DFT results

| compound | space group | case | theory | remark | result |
|---|---|---|---|---|---|
| 3R-MoS2 | R3m | interstitial W | DD-RSH-CAM | a lower state may be missing; this method missed its lab check on levels | zero phonon line (electron capture at charge +2) 0.80 eV; relaxation energy (electron capture at charge +2) 0.05 eV; emission peak if radiative (electron capture at charge +2) 0.75 eV; emission width at 300 K (electron capture at charge +2) 0.12 eV |
| cubic AlAs | - | Ge_Al defect | HSE06 hybrid DFT | this method missed its lab check on levels | zero phonon line (hole capture at charge 0) 1.85 eV; relaxation energy (hole capture at charge 0) 0.23 eV; mean phonon energy (hole capture at charge 0) 35 meV; lower bound on the Huang Rhys factor (hole capture at charge 0) 6.7; classical barrier to nonradiative capture (hole capture at charge 0) 2.82 eV; emission peak if radiative (hole capture at charge 0) 1.62 eV |
| 4H-SiC | - | Mg_Si defect, at the 2a Wyckoff position with 4 C nearest neighbours, average distance 1.88 Å | HSE06 hybrid DFT | a lower state may be missing | zero phonon line (electron capture at charge -1) 1.94 eV; relaxation energy (electron capture at charge -1) 0.40 eV; mean phonon energy (electron capture at charge -1) 82 meV; lower bound on the Huang Rhys factor (electron capture at charge -1) 4.8; classical barrier to nonradiative capture (electron capture at charge -1) 1.50 eV; emission peak if radiative (electron capture at charge -1) 1.54 eV |
| InAl7N8 | Cm | Cd on In's site, an ordered alloy | HSE06 hybrid DFT | a lower state may be missing; not checked against measurements | zero phonon line (electron capture at charge 0) 3.56 eV; relaxation energy (electron capture at charge 0) 0.47 eV; mean phonon energy (electron capture at charge 0) 78 meV; lower bound on the Huang Rhys factor (electron capture at charge 0) 6.0; classical barrier to nonradiative capture (electron capture at charge 0) 5.11 eV; emission peak if radiative (electron capture at charge 0) 3.10 eV |